CsCuS2 in Cmcm / HSE06 / theoretical least direct gap 2.10 eV
K2Na(IO3)3 in P3c1 / r2SCAN / hydrostatic piezoelectric coefficient 42.1 pC/N / least principal strain coefficient in a field along the polar axis -11.0 pC/N / largest piezoelectric shear coefficient 57.3 pC/N / largest coupling of a shear thickness vibration 21.0 %
AgBi3O4I2 in Amm2 / HSE06 / net magnetic moment 0.00 μB/atom
wurtzite-kesterite Ag2ZnSiS4 / at 0 K, r2SCAN / largest clamped Pockels coefficient r 2.83 pm/V / clamped n³r over the permittivity along the field in the best direction 4.78 pm/V / largest clamped n³r 41.3 pm/V
Th2GeTe in R-3m / r2SCAN / net magnetic moment 0.00 μB/atom
TlPaO4 in P4/nbm / PBEsol, of the electrons alone, at long wavelengths / refractive index 2.624 / birefringence 0.058
Ca5As6P2 in C2/m / r2SCAN / formation energy -1.04 eV/atom
Li2MgPb3 in P4/mmm, wavelength: 413, thickness: 10 / r2SCAN / yellowness b* 18 / chroma C* 19 / share of sunlight that a flat surface absorbs 11 % / transmittance of daylight through a film 10 nm thick 46 % / width of the hyperbolic range of photon energy 0.00 eV / contrast of the reflectance between polarisations at 413 nm 9 points
HfNiSi in Pnma / r2SCAN / shear modulus 115 GPa / Young's modulus 285 GPa
Ag3AsI6 in P-3 / r2SCAN+rVV10 / volume 35.6 Å³/atom
Ba2NiTiO5 in P4/mmm, NM calculation / r2SCAN+rVV10 / formation energy -2.83 eV/atom
YAu2Zn in Fm-3m / r2SCAN, for the best-conducting or the mean polarisation / energy of the lowest plasmon for the best-conducting or the mean polarisation 12.19 eV
CAs2O5 in P213 / HSE06 / theoretical least direct gap 5.65 eV
Ti2CCl2 in P-3m1 / r2SCAN+rVV10, from the optical spectrum / plasma energy of the free electrons 2.58 eV
TlHoS2 in R-3m, temperature: 300, carriers: holes, doping: 19 / r2SCAN / mobility of holes at 300 K by AMSET along the second-best axis 29 cm²/(V s) / share of polar phonons in the pure crystal's scattering of holes at 300 K 98 % / mobility with 10¹⁹ holes per cm³ at 300 K by AMSET 89 cm²/(V s) / conductivity with 10¹⁹ holes per cm³ at 300 K by AMSET 142 S/cm / peak figure of merit with holes at 300 K for an assumed lattice 0.14 / holes' deformation potential 2.3 eV
Na3SbSeS3 in R3m / HSE06 / theoretical least direct gap 2.81 eV